DFT results

compound, symmetry, case, method, remark, surface energy γ [J/m²]
Na4Ge2Te5, P-1, (001) surface, r2SCAN, -, 0.2
NiMnIn2O6, P21/c, (010)-oriented surface, r2SCAN+U, -, 1.6
Ti6IrGa, Pm-3, (221) surface, LDA, -, 2.4
Ca2Mn3O8, C2/m, (100)-oriented surface, r2SCAN, -, 1.1
K2BaBi3O9, P-3m1, (01-12) surface, r2SCAN, -, 0.9
La2Be2O5, C2/c, (10-1)-oriented surface, r2SCAN, -, 1.3
Gd2Ni2In, Cmmm, (041)-oriented surface, r2SCAN, -, 1.2
Y2FeCo2, Immm, (013)-oriented surface, r2SCAN, -, 1.4
CdInPS, R3m, (01-15)-oriented surface, r2SCAN+rVV10, may be polar, 0.9
Zr2AlC MAX phase, -, (10-11)-oriented surface, r2SCAN, -, 1.9
YSc(BO3)2, R-3, (01-12)-oriented surface, r2SCAN, -, 1.0
NaCl-type InTe, -, (311)-oriented surface, r2SCAN+rVV10, -, 0.4
La4BiTe7, P-42m, (001)-oriented surface, r2SCAN+rVV10, -, 0.5
TmRhO3, Pnma, (010) surface, r2SCAN+rVV10, may be polar, 2.5
Y2Mn5Co12, R-3m, (11-20)-oriented surface, r2SCAN, -, 1.9
Ca3NF3, Pm-3m, (210) surface, r2SCAN+rVV10, -, 1.1
La2MgIn8, P4/mmm, (001) surface, r2SCAN, -, 0.8
Ag4(SO4)Se, P213, (100)-oriented surface, r2SCAN, -, 0.3
La5Se4I, R-3m, (0001)-oriented surface, r2SCAN, -, 0.4
UAl, Pmma, (102)-oriented surface, r2SCAN, -, 1.4
Na4Si23, Pm-3n, (110) surface, r2SCAN, -, 0.9
Ca3Bi2, P-3m1, (01-11)-oriented surface, r2SCAN+rVV10, -, 0.5
MgZnTeSe, P3m1, (10-10) surface, r2SCAN, -, 0.4
Au2Cd3In, Pmc21, (111) surface, r2SCAN, -, 0.7
MgSnAsP, I212121, (211)-oriented surface, r2SCAN+rVV10, -, 0.9
chalcopyrite CuGaTe2, I-42d, (101) surface, r2SCAN+rVV10, -, 0.6
pyrochlore Y2Ti2O7, Fd-3m, (111) surface, r2SCAN, -, 1.3
YMgCo2Ni2, Imm2, (211) surface, r2SCAN, -, 1.7
SrNiIn4, Cmcm, "(100)-oriented surface, no spin", r2SCAN, -, 0.8
CaBeO2, P212121, (110) surface, r2SCAN, -, 0.9
BaAg2SiS4, I222, (010)-oriented surface, r2SCAN+rVV10, -, 0.5
Ba2GeP2, P21/c, (11-1)-oriented surface, r2SCAN, -, 0.5